DFT results

Compound	Space group	Theory	Remark	Formation energy [eV per atom]
Pb3GeO	No. 74	DFT-PBEsol	-	-0.23
LaAlSi2	No. 164	DFT-r2SCAN	-	-0.56
Hf2CSe	P63/mmc	SCAN	doubtful: it includes the strain energy of another functional's geometry	-1.30
TiZr2Ru	I4/mmm	PET-MAD-S 1.6 (machine-learned potential)	-	-0.36
Rb2MnI5Br	No. 107	r²SCAN+rVV10	-	-1.35
MgZn3Se3Te	No. 38	DFT (LDA)	-	-0.72
IrPtAl2	Pmmm	DFT-r2SCAN	-	-1.01
Ta2WMoSe8	No. 156	DFT-HSE06	doubtful: it includes the strain energy of another functional's geometry	-0.79
Nb3Ta2Mo2	No. 166	PET-OMAD-S (machine-learned potential)	-	-0.10
GeSiC3	No. 166	r²SCAN-L	doubtful: it includes the strain energy of another functional's geometry	0.41
SnPtS2Te2	No. 156	mBEEF	doubtful: it includes the strain energy of another functional's geometry	-0.42
MgHgS2	R3m	DFT-r2SCAN	-	-0.94
MgHfAsP	No. 10	DFT-PBEsol	-	-0.84
PbCd4Se5	I-4	DFT-r2SCAN	-	-0.68
Hf3Co3Ni3In2Ga	No. 44	PET-OMat-S (machine-learned potential)	-	-0.38
Zn2AuCu	P4/mmm	DFT (LDA)	-	-0.17
LaZr3N4	No. 221	DFT-PBEsol	-	-1.60
YSc3In4	No. 139	optB88-vdW	doubtful: it includes the strain energy of another functional's geometry	-0.45
SrMg5	P6/mmm	AM05	doubtful: it includes the strain energy of another functional's geometry	0.01
Ag2ZnSiS2Se2	No. 42	BEEF-vdW	-	-0.43
Ac2SH4	No. 166	DFT-PBEsol	-	-1.06
ScFBrI	No. 160	BEEF-vdW	-	-2.30
Ca2Ga3Al	Cm	MACE-MPA-0 (machine-learned potential)	-	-0.49
Li3TlI4	No. 65	r²SCAN+D3(BJ)	-	-1.35
SnSi3S4Te4	No. 1	rVV10	-	-0.31
VMoS4	Amm2	r²SCAN+rVV10	doubtful: it includes the strain energy of another functional's geometry	-1.04
VRh	P4/mmm	DFT-PBEsol	-	-0.38
Pb3Si	Pmma	DFT-r2SCAN	-	0.32
CaTiB4	No. 191	r²SCAN+rVV10	-	-0.67
YZrSn	No. 129	DFT-PBEsol	-	-0.68
SnMo4S3Se7	No. 156	r²SCAN+rVV10	-	-0.48
LaNiGe	I41md	DFT-HSE06	-	-0.78